Calculated properties

In4Au3SnBi (space group No. 156), gallium-on-indium substitution (Ga_{In}) (site 4 of 4), 1 out of 16
functional: r2SCAN
substitution energy: 0.3 eV

Na2GeS3 (space group No. 14), oxygen-on-sulfur substitution (O_{S}) (5-fold site), 1 out of 12
functional: r2SCAN
substitution energy: -1.1 eV

Nb3In (space group No. 123), mercury-on-indium substitution (Hg_{In}), 1 out of 8
functional: r2SCAN
substitution energy: 0.5 eV

Ba3SiO5 (tribarium silicate) (space group No. 140), gold-on-silicon substitution (Au_{Si}), 1 out of 4
functional: r2SCAN
substitution energy: 11.6 eV

Pb2CdSeTe2 (space group No. 164), arsenic-on-tellurium substitution (As_{Te}), 1 out of 8
functional: SevenNet-0 (machine-learned potential)
substitution energy: 1.0 eV

BaMgBiF (space group No. 129), iron-on-magnesium substitution (Fe_{Mg}), 1 out of 8
functional: r2SCAN+rVV10
remark: doubtful: it includes the strain energy of another functional's geometry
substitution energy: 2.1 eV

NaAgF6 (space group No. 148), potassium-on-sodium substitution (K_{Na}), 1 out of 4
functional: MS2
remark: doubtful: it includes the strain energy of another functional's geometry
substitution energy: -0.3 eV

SrRh2B2N (space group No. 139), potassium-on-strontium substitution (K_{Sr}), 1 out of 5
functional: r2SCAN
substitution energy: 2.5 eV

TiTaNbMo6 (space group Fmm2), Zr substituting for Nb, 1 in 4
functional: r2SCAN+SOC
remark: doubtful: it includes the strain energy of another functional's geometry
substitution energy: 0.7 eV

pyrite-type GeN2, sulfur-on-germanium substitution (S_{Ge}), 1 out of 8
functional: vdW-DF-C09
remark: doubtful: it includes the strain energy of another functional's geometry
substitution energy: 3.3 eV

Al6C3N2 (space group No. 166), selenium-on-nitrogen substitution (Se_{N}), 1 out of 8
functional: optB88-vdW
remark: doubtful: it includes the strain energy of another functional's geometry
substitution energy: 3.6 eV

Ti6Ir7Al16 (space group Fm-3m), Na substituting for Ti, 1 in 6
functional: PBEsol
substitution energy: 2.1 eV

LuO2 (space group No. 12), titanium-on-lutetium substitution (Ti_{Lu}), 1 out of 8
functional: SCAN+rVV10
remark: doubtful: it includes the strain energy of another functional's geometry
substitution energy: 2.2 eV

pyrite-type magnesium dioxide, bromine-on-oxygen substitution (Br_{O}), 1 out of 32
functional: BLYP
remark: doubtful: it includes the strain energy of another functional's geometry
substitution energy: 4.0 eV

Co3Cu3S8 (space group No. 166), iron-on-copper substitution (Fe_{Cu}) (6-fold site), 1 out of 6
functional: LDA
remark: doubtful: it includes the strain energy of another functional's geometry
substitution energy: -1.5 eV

Mn3N2 (space group I4/mmm), Ag substituting for Mn (5-fold site), 1 in 24
functional: PET-OMat-S (machine-learned potential)
substitution energy: 2.5 eV

Hf5GaSb3 (space group No. 193), tin-on-antimony substitution (Sn_{Sb}), 1 out of 12
functional: MS0
remark: doubtful: it includes the strain energy of another functional's geometry
substitution energy: 0.0 eV

zircon-type scandium orthovanadate, lithium-on-scandium substitution (Li_{Sc}), 1 out of 6
functional: PBEsol
substitution energy: 9.0 eV

Li2BaSiSSe3 (space group Cm), Br substituting for Se (site 1 of 2), 1 in 12
functional: MACE-MPA-0 (machine-learned potential)
substitution energy: 0.3 eV

AuAg3In2 (space group P3m1), Hg substituting for Ag (site 4 of 6), 1 in 24
functional: r2SCAN
substitution energy: 0.1 eV

In4NAs3 (space group No. 4), lead-on-indium substitution (Pb_{In}) (site 2 of 4), 1 out of 16
functional: r2SCAN
substitution energy: 0.5 eV

NaAg3ZrSe4 (space group P-43m), Sr substituting for Na, 1 in 4
functional: HSE06
remark: doubtful: it includes the strain energy of another functional's geometry
substitution energy: -0.1 eV

gamma-YDS, antimony-on-silicon substitution (Sb_{Si}), 1 out of 8
functional: r2SCAN
substitution energy: 6.8 eV

W3MoGeSi7 (space group No. 44), niobium-on-tungsten substitution (Nb_{W}) (next to 1 Ge and 9 Si), 1 out of 9
functional: r2SCAN+SOC
remark: doubtful: it includes the strain energy of another functional's geometry
substitution energy: -0.5 eV

Sn4SeTe3 (space group No. 65), phosphorus-on-selenium substitution (P_{Se}), 1 out of 4
functional: LDA
remark: doubtful: it includes the strain energy of another functional's geometry
substitution energy: 1.1 eV

SnS2 (tin(IV) sulfide) (space group No. 166), tantalum-on-tin substitution (Ta_{Sn}) (site 2 of 2), 1 out of 12
functional: optB88-vdW
remark: doubtful: it includes the strain energy of another functional's geometry
substitution energy: -1.9 eV

Hf4C2SbAs (space group No. 187), niobium-on-hafnium substitution (Nb_{Hf}) (site 1 of 2), 1 out of 16
functional: BEEF-vdW
substitution energy: 0.6 eV

L12 TaRh3, bismuth-on-tantalum substitution (Bi_{Ta}), 1 out of 8
functional: LDA
remark: doubtful: it includes the strain energy of another functional's geometry
substitution energy: 2.5 eV

Cd7S6Se (space group R3m), Te substituting for S (site 2 of 6), 1 in 18
functional: PBEsol
remark: doubtful: it relaxed to a cell whose proportions differ from the given one's by over 8%
substitution energy: 0.7 eV

IrPd3Ge2Si2 (space group Pm), Bi substituting for Ge (site 1 of 2), 1 in 8
functional: PBEsol
substitution energy: 1.6 eV

Ti6Ru5Ir (space group No. 71), manganese-on-titanium substitution (Mn_{Ti}) (next to 2 Ir and 6 Ru), 1 out of 12
functional: PBEsol
remark: doubtful: it relaxed to a cell whose proportions differ from the given one's by over 8%
substitution energy: 1.5 eV

Co2FeAl (space group No. 225), indium-on-iron substitution (In_{Fe}), 1 out of 8
functional: PET-OMat-S (machine-learned potential)
substitution energy: 1.3 eV